{"formula": "CrNbN2", "sg": "P-6m2", "case": "spins alternating (10-10) planes", "xc": "PBE", "remark": "doubtful: it includes the strain energy of another functional's geometry", "energy relative to the FM-initialized state [meV per Cr atom]": -27.79}
{"formula": "hexagonal LaCrGe3", "sg": "#194", "case": "spin-restricted", "xc": "LDA (VWN)", "remark": "doubtful: it includes the strain energy of another functional's geometry", "energy relative to the FM-initialized state [meV per Cr atom]": 29.95}
{"formula": "rhombohedral chromium(III) fluoride", "sg": "#167", "case": "spin-restricted", "xc": "rSCAN", "remark": "doubtful: it includes the strain energy of another functional's geometry", "energy relative to the FM-initialized state [meV per Cr atom]": 2600}
{"formula": "monoclinic ZnCr2O2Se2", "sg": "#8", "case": "spin-restricted", "xc": "PBEsol+U", "remark": "doubtful: it includes the strain energy of another functional's geometry", "energy relative to the FM-initialized state [meV per Cr atom]": 1816}